| crystal | symmetry | theory | E$_{form}$ [eV/atom] |
|---|---|---|---|
| monoclinic lithium tin sulfide Li$_{2}$SnS$_{3}$ | Cc | r2SCAN+rVV10 | -1.04 |
| monoclinic barium cadmium zinc oxide Ba$_{3}$Cd$_{2}$Zn$_{4}$O$_{9}$ | C2/m | DFT (LDA) | -1.99 |